compound	system	method	remark	result
Sn/GaN(101̄0)	-	r²SCAN with HSE06 band edges	this method failed its lab check	electron barrier 1.06 eV; hole barrier 2.09 eV
orthorhombic MgSiN₂(100) grown on tetragonal SrAu₂O₄(100)	-	r²SCAN+rVV10 with HSE06 band edges	-	valence offset (film less substrate) 1.25 eV; conduction offset (film less substrate) 3.71 eV
Zr₅Si₃/diamond(111)	-	DFT-r2SCAN	-	interface energy 2.82 J/m²
ZrGe2 on BP(001)	-	DFT-r2SCAN	-	interface energy 1.00 J/m²
Be₂Fe/ZnO(0001)	-	DFT-r2SCAN	-	interface energy -2.32 J/m²
I-42d CuAlSe2(110) on P-4m2 Ga2AsP(112) [zincblende (110)], fit 2	-	r²SCAN+rVV10	not checked against measurements	valence offset (film less substrate) 0.00 eV; conduction offset (film less substrate) 0.13 eV
Ti₃Pd₅/3C-SiC(100)	-	DFT-r2SCAN	-	interface energy 0.64 J/m²
largely disordered Ir₃Tl on ZrO₂, with 7 O/nm² at the interface	-	r²SCAN with HSE06 band edges	a learned potential made the glass; doubtful	hole barrier 2.448 eV
cubic SrTiO₃(110) grown on cubic ZnAl₂O₄(110)	-	r²SCAN+rVV10 with HSE06 band edges	-	valence offset (film less substrate) 0.39 eV; conduction offset (film less substrate) -2.31 eV
Al(001) on Ti-ended Ti2AlC(0001) (211 MAX structure)	-	r²SCAN+rVV10	this method failed its lab check	work of separation 4.06 J/m²; work of adhesion (at most twice the metal's surface energy) 2.39 J/m²; contact angle 0 degrees
CuGa₂/GaP(100)	-	r²SCAN with HSE06 band edges	this method failed its lab check	electron barrier 1.28 eV; hole barrier 0.95 eV
TaSi₃ on ZrO₂	-	r²SCAN with HSE06 band edges	a learned potential made the glass; doubtful	hole barrier 3.903 eV
film of trigonal Ti₆O(0001) on cubic CdSe(111)A	-	r²SCAN+rVV10	-	shortest distance across 2.42 Å; interface dipole 1.15 eV
Al0.0625Ga0.9375Sb/In0.125Al0.875As0.125Sb0.875 on InP0.5625Sb0.4375(001)	-	HSE06+SOC	-	electron barrier from the first layer into the second 0.479 eV; hole barrier from the first layer into the second 0.430 eV; calculated first layer's gap 0.526 eV; calculated second layer's gap 1.435 eV
rock salt-type MgO(001)/Au(001) interface	-	r²SCAN+rVV10	-	spacing 2.75 Å
CuAl2-type Ta₂B(101)/Nb(110) interface	-	r²SCAN+rVV10	-	work of separation 4.52 J/m²; work of adhesion (at most twice the metal's surface energy) 4.52 J/m²; contact angle 35 degrees; spacing 1.94 Å
film of fcc Ni(100) on tetragonal PrSF(001)	-	r²SCAN+rVV10	this method failed a lab check: work of separation	work of separation 2.12 J/m²
triclinic Ca₂V₂O₇(001) grown on hexagonal MoSe₂(0001)	-	r²SCAN+rVV10 with HSE06 band edges	-	valence offset (film less substrate) -2.29 eV; conduction offset (film less substrate) 0.81 eV
ZrSi₂/Si(110), with Te segregated at the interface	-	r²SCAN with HSE06 band edges	this method failed its lab check	electron barrier 0.40 eV; hole barrier 0.72 eV
film of orthorhombic TiGe₂(010) on foordite SnNb₂O₆(001)	-	r²SCAN+rVV10	-	shortest distance across 1.91 Å; interface dipole -0.10 eV
orthorhombic Pd₃S(110)/tetragonal AgInS₂(101) interface	-	r²SCAN+rVV10 with HSE06 band edges	this method failed a lab check: a barrier's change between two metals on one substrate	electron barrier 0.46 eV; hole barrier 1.00 eV
Os₃Ir on SiO₂	-	DFT-r2SCAN	a learned potential made the glass	effective work function 4.694 eV; work function of the parted electrode 4.914 eV; unrelaxed work of separation 1.044 J/m²
Fm-3m Pd(111) on Fd-3m Lu2Sn2O7(110)	-	r²SCAN+rVV10 with HSE06 band edges	this method failed a lab check: a barrier's change between two metals on one substrate	electron barrier 1.68 eV; hole barrier 2.77 eV
film of L10 NbIr(101) on monoclinic AlGa₃N₄(010) [wurtzite (11-20)]	-	r²SCAN+rVV10	-	shortest distance across 1.98 Å; interface dipole -0.03 eV
graded SiO₂/Si(001) interface containing interstitial potassium	0.42×10¹⁴ cm⁻²	DFT-r2SCAN	an idealized interface; this method failed its lab check	segregation energy (from the interior of Si) -6.24 eV
film of cubic YNiBi(110) on SiC(110) [F4̄3m]	-	r²SCAN+rVV10	-	work of separation 2.59 J/m²; shortest distance across 1.96 Å; interface dipole -1.43 eV
ScSe/3C-SiC(110)	-	r²SCAN with HSE06 band edges	this method failed its lab check	electron barrier 0.46 eV; hole barrier 1.76 eV
amorphous Al0.9B0.1O1.29N0.14 on GaN	-	r²SCAN with hybrid band edges	a learned potential made the glass	hole barrier 0.908 eV
LaGa₂/ZnSe(001)	-	DFT-r2SCAN	-	interface energy -0.83 J/m²
P6/mmm ThNi2(10-10) on P42/mnm ZnSb2O6(101)	-	r²SCAN+rVV10 with HSE06 band edges	this method failed a lab check: a barrier's change between two metals on one substrate	electron barrier -0.77 eV; hole barrier 3.58 eV
RhBi/4H-SiC(0001̄)	-	DFT-r2SCAN	-	interface energy 0.95 J/m²
Ru(0001) on ThO2(111) (fluorite structure)	-	r²SCAN+rVV10 with HSE06 band edges	-	electron barrier 2.38 eV